Computed values

According to HSE06, C12H17NO3 (P-1) has a calculated band gap of 6.11 eV. At the r2SCAN level, BaPd2As2 (P4/nmm) shows an electrons per atom (filled shells, Ba 5p) of 6.0, a band centre from the Fermi level (filled shells, Ba 5p) of -13.17 eV, an electrons per atom (filled shells, Pd 4d) of 9.3, a band centre from the Fermi level (filled shells, Pd 4d) of -3.17 eV, an electrons per atom (filled shells, As 4s) of 1.7 and a band centre from the Fermi level (filled shells, As 4s) of -11.01 eV.